Simulation summary

When a single Al adatom on bare rutile TiO2(110) is calculated with transition-state theory on r²SCAN+rVV10 (remark: this method missed its lab check on barriers; the adatom is metastable, as it's lower once it enters or rearranges the surface; may depend on the cell and k-mesh; depends on the slab's thickness), the k_hop,2 per path, second-easiest direction (T = 25 °C) is 2.4e-23 s⁻¹, the k_hop,2 per path, second-easiest direction (T = 100 °C) is 4.6e-16 s⁻¹, the k_hop,2 per path, second-easiest direction (T = 250 °C) is 9.2e-08 s⁻¹ and the k_hop,2 per path, second-easiest direction (T = 400 °C) is 0.0038 s⁻¹.

When the dissociation of adsorbed AlH2(Me-amd) into adsorbed AlH2 and adsorbed Me-amd on Co(0001) (Me-amd: N,N'-dimethylacetamidinate) is calculated with rev-vdW-DF2 (remark: this method missed its lab check; only an estimate, as no saddle converged; a reactant or product has no intact minimum; further bonds break past the saddle), the activation barrier relative to the adsorbed reactant is 1.32 eV and the energy of the activated complex relative to the reactant in the gas phase is -1.00 eV.

We ran r²SCAN on HSE06 geometries on silicon-site chromium in sinoite (Si2N2O) (charge -1, spin 3/2, about C1 symmetry, nucleus: Cr with 1 O at 1.84 Å and 3 N at 1.91 to 1.92 Å, part of the defect and with the most spin) and found that its Voronoi spin population of the atom is 2.707 electrons.

When osmium diffusing by the vacancy mechanism in IrAl (No. 221) (starting from an Os_Al–V_Al pair, whose minimum-energy arrangement puts Os on the Ir sublattice) is calculated with RPBE on r²SCAN geometries (remark: the same calculation in r2SCAN missed its lab check; an upper bound), the Q at fixed vacancy concentration is 1.54 eV.

We ran DFT (r2SCAN) on a freestanding (001) thin film (t = 2.86 nm) of Ru2Al3 (No. 139) (20-atomic-layer slab, Al-terminated on both sides, unrelaxed spacing of 1.26 Å to the subsurface Ru layer, T = 300 K, transport along [010], projected onto atomic spheres) and found that its ballistic conductance projected onto layer 7 from the top (Ru), normalised to the total is 11.8 %, its ballistic conductance projected onto layer 8 from the top (Al), normalised to the total is 0.6 %, its ballistic conductance projected onto layer 9 from the top (Ru), normalised to the total is 12.4 % and its ballistic conductance projected onto layer 10 from the top (Al), normalised to the total is 1.3 %.

When monoclinic (P21/c) ZrO2 with Se on 3.12% of the anion sites (stress-free, Zr32O62Se2 cell) is calculated with r²SCAN+rVV10 (remark: not checked against measurements), the B_H is 167 GPa and the VRH shear modulus is 90 GPa.

We ran r²SCAN with half a core hole on an O atom (neighbours Ga at 1.88 Å (which has 4 O), Zn at 1.91 Å (4 O), Zn at 2.04 Å (5 O), Zn at 2.12 Å (5 O)) in amorphous Ga-Zn-O with Ga:Zn = 1:5 (pristine, quenched model 3, 1 eV broadening, energies calibrated against the measured ZnO peak) (remark: such values missed their lab check; a learned potential made the glass) and found that its X-ray absorption onset E_onset at the O K edge (0.25 Mb criterion) is 532.27 eV, its center of gravity of the O K-edge absorption from 528 to 548 eV is 539.03 eV and its X-ray energy at which the O K-edge absorption has its only peak is 535.8 eV.

We ran ωB97M-V/SMD//B3LYP-D4 on the second transition state for NH3-assisted hydrolysis of the Si–Ge bond in the SiGe cluster model SiH(GeH3)(OH)-GeH3 in aqueous solution (3 further explicit waters, etchant at 1 mol/L, associative path; at this point: Si-Ge breaks) and found that its Wiberg bond index (WBI) for the Si-Ge bond to the departing group is 0.29, its IAO charge on the central Si atom is 1.16 e and its IAO charge q(Ge) of the leaving atom is -0.31 e.

We ran HSE06 ΔSCF on r²SCAN geometries on a Ga atom (neighbours O at 1.79, 1.84 and 1.91 Å; H at 1.61 Å; nearest metal Ga at 2.82 Å; 1.61 Å from the defect) at an O vacancy holding one H (charge +1; as H on metal; the missing O was bonded to 1 In and 2 Ga; nearest metals Ga at 1.9 Å, In at 2.1 Å, Ga at 2.4 Å, Zn at 2.8 Å and In at 3.6 Å) in a-InGaZnO (In:Ga:Zn = 1:2:1) (remark: not checked against measurements; a learned potential made the glass; without the cell's charged background, about 0.2 eV higher per unit of positive charge) and found that its Ga 2p XPS binding energy shift vs. the mean over Ga atoms in the defect-free film is 0.37 eV.

When the reaction RhCp(CO)2* + O* → Rh(cyclo[CCHCHCHCH])(CO)2* + OH* on Rh(211) precovered with 7.9 O per nm² (1.78 nm² cell) is calculated with harmonic transition-state theory on rev-vdW-DF2 (remark: this method missed its lab check on clean surfaces' barriers; the layer rearranges into a higher form than its reference, and a lower one may exist; an adsorbate's ring lies on the surface, and has nearly left its metal; the barrier may be too high, as the path starts above the reactants' lowest state; may be too fast, as any rise to the separated fragments isn't counted), the log10 k_fwd (s⁻¹ per site, unit coverages) at 200 °C is -2.0, the log10 k_fwd (s⁻¹ per site, unit coverages) at 300 °C is 0.7 and the log10 k_fwd (s⁻¹ per site, unit coverages) at 400 °C is 2.6.

We ran HSE06-D3(BJ)//r²SCAN+rVV10 on the etch step *Al + *OH + HBr(g) → *Al-Br + H2O(g) (HBr turning OH into H2O) on hydroxylated (0001) surface of α-Al2O3, with terminal and bridging OH at 5.1 and 5.1 nm⁻² respectively (cell area 1.37 nm²) (remark: not checked against measurements; a barrierless path may exist; a better way to the gas may need less; a higher saddle may lie on the way; other bonds change too; the saddle covers only a later part of the step) and found that its effective barrier (largest energy rise from an earlier to a later state along the pathway, including desorption) is 0.90 eV.

We ran hybrid DFT (HSE06) on interstitial lithium complexed with zinc-site silver in ZnO (lowest-energy configuration for each charge state) (remark: not checked against measurements) and found that its ΔE^f (q = +1, E_F = E_v, hydrostatic, ΔV/V_0 = -1.5%) is 166 meV, its ΔE^f (q = +1, E_F = E_v, hydrostatic, ΔV/V_0 = +1.5%) is -163 meV, its change in defect formation energy at -2% biaxial strain in the (001) plane for charge state +1, with the Fermi level at the VBM is 166 meV, its change in defect formation energy at +2% biaxial strain in the (001) plane for charge state +1, with the Fermi level at the VBM is -185 meV, its change in defect formation energy at -1% strain under uniaxial stress along [100] for charge state +1, most favorable orientation, Fermi level at the VBM is 32 meV and its change in defect formation energy at +1% strain under uniaxial stress along [100] for charge state +1, most favorable orientation, Fermi level at the VBM is -27 meV.